First-principles data

Crystal; Space group; Case; Functional; Result
Nd3Au3Sb4; I-43d; (110) surface; r²SCAN+rVV10; surface energy 1.19 J/m²
AlTaO4 (aluminum tantalate); No. 13; -; DFT (r2SCAN); "shear modulus 112 GPa; Young's modulus 289 GPa"
SrTeO4 (strontium tellurate); No. 60; -; PBE0; "computed least direct gap 5.21 eV; density 5.02 g/cm³; energy above competing phases -128 meV/atom"
TmMg7; No. 139; -; DFT (r2SCAN); "shear modulus 20 GPa; Young's modulus 51 GPa"